Computed values

When Ba3NiGe2O8 in P-3m1 is calculated with PBEsol, the calculated E_LUMO − E_HOMO is 1.103 eV.
When Ta8Pt (100) in I4/mmm (thickness t = 14.4 Å) is calculated with HSE06 (remark: doubtful: it includes the strain energy of another functional's geometry), the surface energy is 3.39 J/m2.
When the neutral Sn vacancy (6-fold site) in SnSTe in Imma (cell size N_atoms = 36) is calculated with r2SCAN, the average outward displacement of the defect's nearest neighbors is -0.344 Å and the largest host-atom relaxation distance is 0.762 Å.
We ran r2SCAN on TlMnAsI6 in P312 and found that its CBM effective mass is 0.62 m0.
We ran SevenNet-0 (machine-learned potential) on Mg2Cd4SSe5 in P1 and found that its K_0 is 45 GPa.
We ran r2SCAN on LaCoNiP2 (100) in I-4m2 (thickness t = 5.7 Å) (remark: doubtful) and found that its magnetic moment per atom is 0.03 μB/atom.
We ran WC on RuIr (10-10) in P-3m1 (thickness t = 7.0 Å) (remark: doubtful: it includes the strain energy of another functional's geometry) and found that its surface energy is 3.04 J/m2.
We ran PBEsol on Hf incorporated on the Sr sublattice (14-fold site) in Sr5Al6 in P-6m2 (1/20 substitution) and found that its substitution energy is 0.65 eV.
When Cu substituting for Zn (next to 4 Co and 8 Zn) in MnCoZn2 in P4mm (1 in 16) is calculated with r2SCAN, the substitution energy is 0.11 eV.
We ran optPBE-vdW on Mn3Co2 (001) in C2/c (thickness t = 11.7 Å) (remark: doubtful) and found that its DOS near E_F (about ±0.2 eV) is 1.336 states/eV per atom, its spin polarization near E_F is -3.21 % and its maximum atom-resolved spin moment is 3.159 Bohr magnetons.
When La incorporated on the Y sublattice in YRh3Cu2 in P6/mmm (1/6 substitution) is calculated with r2SCAN, the substitution energy is -0.14 eV.
When a 2D slab of arsenious oxide (As2O3) in C2 (1L) is calculated with LDA, the CBM effective mass is 2.55 m0.
When Zr4InSiC2 in P-6m2 is calculated with HSE06, the calculated band gap is 0.00 eV.
We ran r2SCAN+rVV10 on Au incorporated on the Hf sublattice (13-fold site) in Hf3Te2 in I4/mmm (1/15 substitution) and found that its DOS near E_F (about ±0.4 eV) is 0.470 states/eV per atom.
When CdSnZnO3 in P21/m is calculated with HSE06, the calculated lowest direct bandgap is 2.586 eV.
We ran r2SCAN on Ga incorporated on the Sn sublattice in a sheet of ZrSnSe4 (25% Ga doping) and found that its DOS near E_F (about ±0.4 eV) is 0.371 states/eV per atom.